DFT results

At the LC-ωPBE-D3(BJ)/SMD//B3LYP-D4 level, Si–Si bond rupture in aqueous medium with OH⁻ as the etching species (silicon represented by the cluster SiH2(OH)–SiH2OH) (3 further explicit waters, etchant at 1 mol/L, associative path) (remark: this method missed its lab check) shows a Gibbs free energy of the product complex relative to the separated reactants at 25 °C of -127.0 kJ/mol. According to PBE0-D3(BJ)/SMD//B3LYP-D4, the Si–N bond-breaking reaction between H3PO4 and Si(OH)2F-NHSiH3 (silicon nitride in the cluster approximation) under aqueous conditions (3 further explicit waters, etchant at 1 mol/L, associative path) (remark: this method missed its lab check) has a Gibbs free energy of the product complex relative to the separated reactants at 25 °C of -35.0 kJ/mol. According to PBE0-D3(BJ)/SMD//B3LYP-D4, the aqueous cleavage of the Si-As bond of SiH2(OH)-AsH2 (a cluster model of arsenic-doped silicon) by F⁻ (3 further explicit waters, etchant at 1 mol/L, associative path) (remark: this method missed its lab check) has a Gibbs free energy of the product complex relative to the separated reactants at 25 °C of -29.0 kJ/mol. At the LC-ωPBE-D3(BJ)/SMD//B3LYP-D4 level, the aqueous cleavage of the Ge-Ge bond of Ge(GeH3)(OH)2-GeH3 (a cluster model of germanium) by OH⁻ with N(CH3)4⁺ (3 further explicit waters, etchant at 1 mol/L, its parts already together, associative path) (remark: this method missed its lab check) shows a Gibbs free energy of the product complex relative to the separated reactants at 25 °C of -6.1 kJ/mol. At the ωB97M-V/C-PCM//B3LYP-D4 level, the rupture of the Si–Si bond in SiH(SiH3)2-SiH3 (a cluster representing silicon) by hydrolysis in aqueous medium with NH3 as promoter (3 further explicit waters, etchant at 1 mol/L, associative path) (remark: this method missed its lab check) shows a Gibbs free energy of the product complex relative to the separated reactants at 25 °C of -22.6 kJ/mol. According to r2SCAN-D4/SMD//B3LYP-D4, the aqueous cleavage of the Si-Si bond of SiH(OH)-SiH2 in the ring SiH(OH)(SiH2)3 (a cluster model of amorphous silicon) by OH⁻ (3 further explicit waters, etchant at 1 mol/L, associative path) (remark: this method missed its lab check) has a Gibbs free energy of the product complex relative to the separated reactants at 25 °C of -147.6 kJ/mol. At the PBE0-D3(BJ)/SMD//B3LYP-D4 level, the aqueous cleavage of the Si-O bond of Si(OSi(OH)3)2F-OSi(OH)3 (a cluster model of SiO2) by HF2⁻ (3 further explicit waters, etchant at 1 mol/L, associative path) (remark: this method missed its lab check) shows a Gibbs free energy of the product complex relative to the separated reactants at 25 °C of 1.0 kJ/mol. At the PBE0-D3(BJ)/SMD//B3LYP-D4 level, water-induced Si–O bond scission in aqueous Si(OSiH3)(OH)F-OSiH3 (a molecular model of SiO2) (3 further explicit waters, in pure water, associative path) (remark: this method missed its lab check) shows a Gibbs free energy of the product complex relative to the separated reactants at 25 °C of 15.0 kJ/mol. According to PBE0-D3(BJ)/SMD//B3LYP-D4, the aqueous cleavage of the Si-N bond of Si(NH2)2F-NHSiH3 (a cluster model of silicon nitride) by HF2⁻ (no further explicit waters, etchant at 1 mol/L, associative path) (remark: this method missed its lab check; with so few waters the separated reactants lie too high, so the etchant seems too reactive) has a Gibbs free energy of the product complex relative to the separated reactants at 25 °C of -35.5 kJ/mol. According to PBE0-D3(BJ)/SMD//B3LYP-D4, the aqueous cleavage of the Ge-O bond of GeCl3-OGeH3 (a cluster model of GeO2) by acid hydrolysis with H3O⁺ (3 further explicit waters, etchant at 1 mol/L, associative path) (remark: this method missed its lab check) has a Gibbs free energy of the product complex relative to the separated reactants at 25 °C of 37.5 kJ/mol. According to ωB97M-V/SMD//B3LYP-D4, Si-Si bond breaking by HO2⁻ in water via the O-O-preserving pathway for silicon modeled as a Si(SiH3)2(OH)-SiH3 cluster (3 further explicit waters, etchant at 1 mol/L, associative path) (remark: this method missed its lab check) has a Gibbs free energy of the product complex relative to the separated reactants at 25 °C of -85.1 kJ/mol. At the LC-ωPBE-D3(BJ)/SMD//B3LYP-D4 level, borosilicate glass B-O scission by NH3 (aqueous, cluster model B(OH)2-OSi(OH)3) (3 further explicit waters, etchant at 1 mol/L, associative path) (remark: this method missed its lab check) shows a Gibbs free energy of the product complex relative to the separated reactants at 25 °C of 13.1 kJ/mol.